Q: What does r2SCAN give for Zr3CuAl3Ge2 (space group P-62m)?
A: The unit-cell parameter a is 6.802 Å, the c is 3.825 Å, the density ρ is 6.104 g/cc and the avg. NN distance rNN is 2.592 Å.

Q: What does MACE-MPA-0 (machine-learned potential) give for Ta₂VMnCo₂ (space group No. 12)?
A: The formation enthalpy is -0.27 eV/atom.